LaRuIrB2 (space group I-4m2) was studied in r2SCAN meta-GGA (remark: metallic, and in good metals electrons carry most of the heat), where its electron thermal conductivity ke at room temperature (WF law) equals 27 W/m·K, its B/G equals 1.76, its longitudinal speed of sound equals 4.98 km s⁻¹, its transverse acoustic velocity equals 2.83 km s⁻¹, its average speed of sound equals 3.15 km s⁻¹, its T_Debye equals 373 K and its amorphous limit of the lattice thermal conductivity equals 0.94 W/m·K.
Al2Pd4TiHf (space group P-6m2) was studied in r2SCAN meta-GGA (remark: metallic, and in good metals electrons carry most of the heat), where its electron thermal conductivity ke at room temperature (WF law) equals 24 W/m·K, its B/G equals 3.31, its longitudinal speed of sound equals 5.06 km s⁻¹, its transverse acoustic velocity equals 2.35 km s⁻¹, its average speed of sound equals 2.64 km s⁻¹, its T_Debye equals 310 K and its amorphous limit of the lattice thermal conductivity equals 0.84 W/m·K.
Within r2SCAN meta-GGA, WTa (space group Fd-3m) (remark: metallic, and in good metals electrons carry most of the heat) is found to have an electron thermal conductivity ke at room temperature (WF law) of 100 W/m·K, a B/G of 3.44, a longitudinal speed of sound of 4.46 km s⁻¹, a transverse acoustic velocity of 2.04 km s⁻¹, an average speed of sound of 2.30 km s⁻¹, a T_Debye of 268 K and an amorphous limit of the lattice thermal conductivity of 0.73 W/m·K.
Within r2SCAN meta-GGA, WTi3C4 (space group I4/mmm) (remark: metallic, and in good metals electrons carry most of the heat) is found to have an electron thermal conductivity ke at room temperature (WF law) of 25 W/m·K, a B/G of 1.33, a longitudinal speed of sound of 8.83 km s⁻¹, a transverse acoustic velocity of 5.41 km s⁻¹, an average speed of sound of 5.97 km s⁻¹, a T_Debye of 823 K and an amorphous limit of the lattice thermal conductivity of 2.3 W/m·K.
Within r2SCAN meta-GGA, Zn5Ca (space group P6/mmm) (remark: metallic, and in good metals electrons carry most of the heat) is found to have an electron thermal conductivity ke at room temperature (WF law) of 60 W/m·K, a B/G of 1.54, a longitudinal speed of sound of 4.78 km s⁻¹, a transverse acoustic velocity of 2.82 km s⁻¹, an average speed of sound of 3.12 km s⁻¹, a T_Debye of 362 K and an amorphous limit of the lattice thermal conductivity of 0.88 W/m·K.
Within r2SCAN meta-GGA, Ni2ZrLaGe2 (space group P-3m1) (remark: metallic, and in good metals electrons carry most of the heat) is found to have a Wiedemann–Franz estimate of the electron thermal conductivity in PBEsol at room temperature of 14 W/m·K, a B/G of 1.88, a longitudinal speed of sound of 5.17 km s⁻¹, a transverse acoustic velocity of 2.88 km s⁻¹, an average speed of sound of 3.21 km s⁻¹, a T_Debye of 362 K and an amorphous limit of the lattice thermal conductivity of 0.87 W/m·K.